Simulation summary

Task: estimate the rev-vdW-DF2 result for the reaction NH3* + O* → NH2* + OH* on Mo(110) precovered with 10.7 O per nm² (1.12 nm² cell) (remark: the layer has a lower arrangement that the search missed; the layer rearranges into a higher form than its reference, and a lower one may exist).
Answer: N-H separation at the saddle point for the dissociating bond 1.44 Å, r(H···O) of the newly forming bond in the transition structure 1.14 Å, magnitude of the TS imaginary frequency with the slab atoms held fixed 1057 cm-1, transition-state net Bader charge of the adsorbate -1.00 e and ZPE difference between transition state and initial state -0.16 eV

Q: What does r2SCAN+rVV10 give for aniline adsorbed on bare a-HfO₂ (1.19 nm² cell) (remark: one patch of a glass that a learned potential made)?
A: The ΔE_ads for the molecularly adsorbed state (negative = stable) is -2.13 eV.

Task: estimate the r²SCAN result for the 12 O atoms (those within 4 Å of the defect) at an O vacancy (charge +2; the missing O was bonded to 3 In and 1 Zn; nearest metals In at 2.2 Å, In at 2.4 Å, Zn at 2.5 Å, In at 2.5 Å and Zn at 3.1 Å) in glassy InGaZnO₄ (remark: not checked against measurements; a learned potential made the glass; without the cell's charged background, about 0.2 eV higher per unit of positive charge).
Answer: mean initial-state ΔEB(O 1s) relative to the same atoms with no defect 0.43 eV

Task: estimate the r2SCAN+rVV10 result for the reaction MoCl5 → MoCl4* + Cl* at a full inhibitor layer of acetylacetone (enol) (bound by Hacac → C5H7O2* + ½ H2; 3.4 per nm²) on TiN (100), bare (1.78 nm² cell) (remark: not checked against measurements).
Answer: ETS − E(separated reactants) -1.43 eV and shift of the transition-state energy by the inhibitor, inhibited less uninhibited surface, each at its best site 4.19 eV

Q: What does r²SCAN give for a carbon interstitial defect in α-Ge (at the measured lattice, charge 0, Cs symmetry, atom: the defect's C, with 3 Ge as neighbours) (remark: the ground state's spin is unsure)?
A: The on-site IFC along the stiffest principal axis (rest of the lattice fixed) is 22.1 eV/Å², the on-site force constant along the intermediate principal axis (all other atoms fixed) is 22.0 eV/Å² and the minimum principal value of the onsite force-constant tensor Φii (all other atoms clamped) is 2.60 eV/Å².

Task: estimate the B2GP-PLYP-D3(BJ)//ωB97X-D3(BJ) result for the gas-phase dissociative electron attachment e⁻ + Et2O → CH3CHOCH2CH3⁻ + H (parent molecule: diethyl ether) (remark: not checked against measurements).
Answer: Eth (thermochemical, 0 K) 4.22 eV

Q: What does GGA-PBEsol give for the band of the Hf-O stretch of OH bonded to Hf (mixed with the bend of OH bonded to Hf; the 2nd highest in wavenumber of 3 such; one mode per cell) at the reacting site before the step Hf-O-H* + HfCl4 → Hf-O-HfCl3* + HCl (earlier: HfCl4 binds at O-H and loses Cl as HCl, then H2O replaces the grafted group's Cl with OH, releasing HCl (three times)) on α-cristobalite SiO2(101) with 4.9 single silanols per nm² (1.6 nm² cell) (remark: not checked against measurements; less sure, as it couples to atoms that were held; rough, from few k-points)?
A: The IR band intensity per simulation cell (sum over both field directions parallel to the surface) is 83 km/mol.

Q: What does ωB97X-D3(BJ) give for gaseous Ti(NMe2)⁺ (triplet, cation of: (dimethylamido)titanium)?
A: The Hirshfeld charge on Ti is 0.91 e, the q_Hirshfeld(NMe2) is 0.09 e, the Ti Hirshfeld spin population is 1.98 and the Hirshfeld spin population of the NMe2 group is 0.02.

Task: estimate the r²SCAN result for an O atom (bonded to 2 In and 1 Zn; 2.80 Å from the defect) at an O vacancy holding one H (charge +1; as H on metal; the missing O was bonded to 3 In; nearest metals In at 2.1 Å, In at 2.3 Å, In at 2.4 Å, In at 2.9 Å and Zn at 3.2 Å) in amorphous oxide with a metal composition of In:Ga:Zn = 10:1:1 (remark: such values missed their lab check; a learned potential made the glass).
Answer: NQCC C_Q for ¹⁷O 4.57 MHz and EFG asymmetry parameter η 0.48

Task: estimate the r2SCAN+rVV10 result for (benzene)(1,3-cyclohexadiene)ruthenium adsorbed on a full inhibitor layer of acetic acid (bound by AcOH → C2H3O2* + ½ H2; 7.6 per nm²), less one molecule per cell, on bare Ru(0001) (1.57 nm² cell) (remark: not checked against measurements).
Answer: ΔE_ads for the molecularly adsorbed state (negative = stable) -0.54 eV

Task: estimate the transition-state theory on ωB97M-V//r2SCAN+rVV10 result for the reaction O-H* + Hf(MeCp)2Me2 → O-Hf(MeCp)2Me* + CH4 (Hf(MeCp)2Me2 = dimethylbis(methylcyclopentadienyl)hafnium) on amorphous Al₂O₃ with 7.2 OH/nm² (2.22 nm² cell, gas at 10 Pa) (remark: r2SCAN+rVV10 missed its lab check on sticking probabilities; one patch of a glass that a learned potential made; the slab has a lower form).
Answer: log10 of the rate constant of the reverse reaction in s⁻¹ at 250 °C -9.9 and base-10 logarithm of the reactive sticking coefficient, 250 °C -0.7

Q: What does transition-state theory on rev-vdW-DF2//r2SCAN+rVV10 (no better than guessing on published processes) give for the initial uptake of (benzene)(1,3-cyclohexadiene)ruthenium after the inhibitor bis(dimethylamino)dimethylsilane (100 Pa; a layer with a one-molecule gap in each cell wherever it stays) on bare TiN(100) versus amorphous Si3N4 with 4.3 NH2 and 4.3 NH per nm² (precursor at 10 Pa) (remark: this method missed its lab check on sticking probabilities; first steps on ideal surfaces, not a film's selectivity; one patch of a glass that a learned potential made; the limits are for a further step that takes 1 s or no time; the slab has a lower form; this approach missed its lab check on selectivity; uptake on Si3N4 may be too low; uptake on TiN(100) is rough)?
A: The lower-bound estimate of the decadic logarithm of the uptake-rate ratio of TiN(100) to Si₃N₄ at 150 °C is 16.0, the lower-bound estimate of the decadic logarithm of the uptake-rate ratio of TiN(100) to Si₃N₄ at 250 °C is 13.8, the lower-bound estimate of the decadic logarithm of the uptake-rate ratio of TiN(100) to Si₃N₄ at 350 °C is 12.1, the log10 of the TiN(100)/Si₃N₄ uptake rate ratio, upper limit, at 150 °C is 21.7, the log10 of the TiN(100)/Si₃N₄ uptake rate ratio, upper limit, at 250 °C is 21.2 and the log10 of the TiN(100)/Si₃N₄ uptake rate ratio, upper limit, at 350 °C is 19.5.

Task: estimate the r2SCAN+rVV10//rev-vdW-DF2 result for the splitting of adsorbed CH₂N into adsorbed HCN and one hydrogen adatom on the silicon-terminated (10-11) plane of hexagonal MoSi₂ (remark: not checked against measurements).
Answer: ΔE_rxn (species adsorbed separately) -0.24 eV

Q: What does r2SCAN ΔSCF on r2SCAN+rVV10 geometries give for an N atom (bonded to 2 H and C; N-C 1.47 Å) of gaseous ethylenediamine (isolated molecule)?
A: The N 1s binding energy (referenced to the vacuum level, calibrated to one measured line) is 404.97 eV, the ΔBE(N 1s) vs. gas-phase NH₃ (reference N bonded to 3 H) is -0.55 eV, the initial-state contribution to the N 1s core-level shift relative to N bonded to 3 H in gas-phase NH₃ is 0.16 eV and the final-state relaxation contribution to the N 1s chemical shift from nitrogen bonded to 3 hydrogen atoms in the free NH₃ molecule is -0.71 eV.

Task: estimate the ωB97M-V//ωB97X-D3(BJ) result for BOF₂ → BOF + F (gas phase) (remark: not checked against measurements).
Answer: bond dissociation energy (BDE) at 0 K 3.15 eV

Q: What does transition-state theory with Eckart tunneling on PBE0-D3(BJ)//ωB97X-D3(BJ) give for the insertion reaction SnCl₄ + SiF₂ → Sn(SiClF₂)Cl₃ in the gas phase (remark: the same calculation in ωB97M-V missed its lab check on rates; may be far slower at low pressure)?
A: The log10(k∞/cm³ molecule⁻¹ s⁻¹) at 100 °C is -13.8, the log10(k∞/cm³ molecule⁻¹ s⁻¹) at 200 °C is -13.9, the log10(k∞/cm³ molecule⁻¹ s⁻¹) at 300 °C is -13.9 and the log10(k∞/cm³ molecule⁻¹ s⁻¹) at 400 °C is -13.9.

Task: estimate the PBEsol ΔSCF on r2SCAN geometries result for gallium-site phosphorus in monoclinic Ga₂O₃ (charge +2, on the Ga site with 4 O at 1.84 to 1.87 Å, atom: Ga with 6 O at 1.90 to 2.42 Å, 3.6 Å from the defect) (remark: such values missed their lab check, which had only other elements).
Answer: Ga 2p XPS chemical shift vs. the equivalent site in the defect-free crystal 0.76 eV and Ga 2p core-level shift with respect to the site-averaged pristine bulk value 0.70 eV

Task: estimate the r2SCAN+rVV10 result for a Cl atom (in Cl4Ta; bonded to Ta) of reacted TaCl5 (split into Cl4Ta (on Ir and O) and Cl (on Ir)) on Ir(111) with a quarter monolayer of O adsorbed at fcc hollows in a (2×2) pattern (coverage 0.98 per nm²) (remark: other products may be lower).
Answer: Cl-Ta bond distance 2.30 Å and vertical distance above the highest heavy atom of the adsorbate-free surface 3.3 Å

Q: What does PBE0-D3(BJ)/SMD//B3LYP-D4 give for the aqueous cleavage of the Si-N bond of SiF3-N(SiH3)2 (a cluster model of silicon nitride) by water (3 further explicit waters, in pure water, associative path) (remark: this method missed its lab check)?
A: The ΔG of the reactant complex vs. separated reactants (25 °C) is 29.7 kJ mol⁻¹, the free energy of intermediate 1 (adduct) at 25 °C with respect to the separated reactants is 4.7 kJ mol⁻¹, the Gibbs free energy change from the isolated reactants to the second transition state (hydrogen transfer) at 25 °C is 27.9 kJ mol⁻¹, the ΔG(IM2) relative to isolated reactants (adduct, T = 25 °C) is 3.6 kJ mol⁻¹, the Gibbs free energy change from the isolated reactants to transition state 3 (silicon–nitrogen bond scission) at 25 °C is 14.4 kJ mol⁻¹ and the Gibbs free energy of the product complex relative to the separated reactants at 25 °C is -20.1 kJ mol⁻¹.

Q: What does HSE06-D3(BJ)//r2SCAN+rVV10 give for the reaction [C5H9O2]* + HfCl4 → Cl* + [C5H9O2]HfCl3 at a full inhibitor layer of pivalic acid (bound by tBuCOOH + NH2* → C5H9O2* + NH3; 3.4 per nm²), less one molecule per cell, on non-crystalline Si₃N₄ with 4.3 surface NH₂ and 4.3 surface NH per square nanometer (1.16 nm² cell) (remark: not checked against measurements; its edge-sharing tetrahedra may be unusually reactive; one patch of a glass that a learned potential made; the slab has a lower form)?
A: The ΔE_rxn (separated reactants → adsorbed products) is -0.81 eV and the E(separated products) − E(separated reactants) is 0.10 eV.

Q: What does r²SCAN give for cobalt-site tantalum in B20 CoSi (P2₁3, No. 198) (remark: not checked against measurements)?
A: The defect relaxation volume is 14.6 Å^3, the on-site magnetic moment of the solute is 0.6 Bohr magnetons, the change in total magnetic moment due to the defect is 4.3 Bohr magnetons, the rate of change of formation energy with (001) in-plane biaxial tensile strain is -278 meV/% and the dE_f/dε (uniaxial stress ∥ [100], tensile ε > 0) is -100 meV/%.

Q: What does r²SCAN give for NNb (Fm-3m, No. 225) (in tension along [111], other stresses relaxed) (remark: in r2SCAN the structure is unstable, or nearly so, even before it's strained)?
A: The transverse strain along [1-10] at 15% tensile strain is -5.4 %, the transverse strain along [1-10] at 17.5% tensile strain is -6.0 %, the transverse strain along [1-10] at 20% tensile strain is -6.5 %, the transverse strain along [1-10] at 22.5% tensile strain is -6.9 %, the transverse strain along [1-10] at 25% tensile strain is -7.3 % and the transverse strain along [1-10] at 27.5% tensile strain is -7.5 %.

Task: estimate the r2SCAN+rVV10 with HSE06 band edges result for sulfur-site silicon in 2H-MoS₂ (remark: a charge may not be stable; a further charge may be stable).
Answer: upper limit of the stable charge-state range 0.00 e

Q: What does RPBE + transition-state theory with r2SCAN vibrations give for a single silicon atom adsorbed on the Ir/Si-terminated (010) face of IrSi in the MnP structure (ideal cut) (remark: the same calculation in r2SCAN missed its lab check on pure metals' adatoms; the perfect crystal would probably distort at 0 K; this ideal face wouldn't be stable in equilibrium; the crystal distorts easily, so it may depend on the cell; may not be converged with the cell's size)?
A: The log10 of the surface diffusion coefficient for mass transport times layer thickness, δD_s in cm³/s, at 100 °C across [100] for the stoichiometric crystal is -31.6, the log10 of the surface diffusion coefficient for mass transport times layer thickness, δD_s in cm³/s, at 300 °C across [100] for the stoichiometric crystal is -23.6 and the log10 of the surface diffusion coefficient for mass transport times layer thickness, δD_s in cm³/s, at 400 °C across [100] for the stoichiometric crystal is -21.4.

Q: What does ωB97M-V//ωB97X-D3(BJ) give for the gas-phase dissociation nPrSH → C2H5 + CH2SH (parent molecule: 1-propanethiol) (remark: not checked against measurements)?
A: The bond dissociation energy (BDE) at 0 K is 3.48 eV.

Q: What does B3LYP-D4/C-PCM with no outer waters give for the aqueous [MoF₄(OH)₂]²⁻ ion (octahedral, triplet)?
A: The maximum harmonic vibrational wavenumber is 3755 cm-1.

Q: What does r²SCAN give for zirconium-site yttrium neighboring a missing oxygen atom in ordered Hf₀.₅Zr₀.₅O₂ (Pc, No. 7) (polar orthorhombic phase, Hf and Zr in alternate (001) planes, charge +1, on the O site with 2 Zr at 2.04 to 2.16 Å and 1 Hf at 2.13 Å) (remark: such values missed their lab check, which had only other elements)?
A: The initial-state Zr 3d core-level binding energy shift relative to the pristine crystal for an atom 3.1 Å from the defect center is 0.08 eV.

Q: What does ωB97M-V/SMD//B3LYP-D4 give for the aqueous reaction H2O2 + Ge(OH)3(OGe(OH)3) → Ge(OH)3(OOH) + Ge(OH)4 (undissociated molecules at 1 mol/L in pure water, no explicit solvent) (remark: checked against only a few measurements)?
A: The ΔrG(25 °C) is 13.9 kJ mol⁻¹ and the electronic reaction energy ΔE is 24.0 kJ mol⁻¹.

Task: estimate the transition-state theory on r2SCAN+rVV10 (no better than guessing on published processes) result for the initial uptake of dicarbonyl(methylcyclopentadienyl)(nitrosyl)molybdenum after the inhibitor bis(dimethylamino)dimethylsilane (100 Pa; a layer with a one-molecule gap in each cell wherever it stays) on bare W(110) versus amorphous Si3N4 with 4.3 NH2 and 4.3 NH per nm² (precursor at 10 Pa) (remark: this method missed its lab check on sticking probabilities; first steps on ideal surfaces, not a film's selectivity; one patch of a glass that a learned potential made; the slab has a lower form; this approach missed its lab check on selectivity; uptake on W(110) may be too high).
Answer: log10[uptake rate on W(110) / uptake rate on Si₃N₄] at 150 °C 11.4, log10[uptake rate on W(110) / uptake rate on Si₃N₄] at 250 °C 10.3 and log10[uptake rate on W(110) / uptake rate on Si₃N₄] at 350 °C 9.5

Q: What does r2SCAN+rVV10 give for wurtzite-phase Zn₀.₆₇Mg₀.₃₃O with an uncompensated oxygen vacancy concentration of 6.25% of O sites (stress-free, one quasi-random Zn32Mg16O45 cell)?
A: The volume per cation is 22.70 Å^3, the ratio of lattice constants c/a is 1.587 and the average internal parameter u is 0.3864.

Q: What does HSE06 (partly with r2SCAN force constants) + T-matrix and Boltzmann transport give for silicon-site arsenic in 3C-CSi (charge +1, no free-carrier scattering) (remark: the same calculation in r2SCAN missed its lab check on dopants that give free carriers; the defect's scattering is probably a little low; may not be converged in the phonon mesh)?
A: The lattice heat conductivity for 1 × 10¹⁷ defects per cubic centimetre at 300 K is 540 W/mK, the lattice thermal conductivity κL (300 K, 1e18 defects/cm³) is 529 W/mK, the κL at 300 K with 1 × 10¹⁹ defects/cm³ is 457 W/mK, the lattice heat conductivity for 1 × 10²⁰ defects per cubic centimetre at 300 K is 275 W/mK and the lattice part of the thermal conductivity at 300 K with 1 × 10²¹ defects per cm³ is 118 W/mK.

Task: estimate the transition-state theory with Eckart tunneling on CCSD(T)//ωB97X-D3(BJ) result for the gas-phase abstraction TaF5 + SiH3 → TaF4 + SiH3F (remark: not checked against measurements; strong spin-orbit coupling is left out; its basis overbinds saddles with such heavy atoms, so the barrier is probably too low).
Answer: log10(k∞/cm³ molecule⁻¹ s⁻¹) at 100 °C -16.2, log10(k∞/cm³ molecule⁻¹ s⁻¹) at 200 °C -15.6, log10(k∞/cm³ molecule⁻¹ s⁻¹) at 300 °C -15.2 and log10(k∞/cm³ molecule⁻¹ s⁻¹) at 400 °C -14.8